First-principles data

HSE06 predicts that Zn3TeO6 in R3 has a ΔEf of -1.32 eV atom⁻¹.

r2SCAN+rVV10 gives In3TlI4 in Pm, monoclinic a ΔEf of -0.57 eV atom⁻¹.

r²SCAN predicts that double perovskite YBa2SbO6 in Fm-3m, cubic has a ΔEf of -2.95 eV atom⁻¹.

r²SCAN gives YMgPd in P-62m a ΔEf of -0.69 eV atom⁻¹.

vdW-DF3-opt2 gives YSeS in P4/nmm, tetragonal a ΔEf of -1.80 eV atom⁻¹.

HSE06 gives 2H-CuYO2 a ΔEf of -2.53 eV atom⁻¹.

r2SCAN+rVV10 gives P8S3 in R3, rhombohedral a ΔEf of -0.04 eV atom⁻¹.

HSE06 gives CdGeSiO5 in P2_1, monoclinic a ΔEf of -1.95 eV atom⁻¹.

PBE predicts that BaSi3 in P6_3/mmc, hexagonal has a ΔEf of -0.23 eV atom⁻¹.

r²SCAN predicts that Al2Zn2Ba in P4/nmm, tetragonal has a ΔEf of -0.25 eV atom⁻¹.

r2SCAN+rVV10 gives AuNa5Sb2 in R-3m, rhombohedral a ΔEf of -0.52 eV atom⁻¹.

r2SCAN+rVV10 predicts that Hg2CsI5 in I4/mcm, tetragonal has a ΔEf of -0.65 eV atom⁻¹.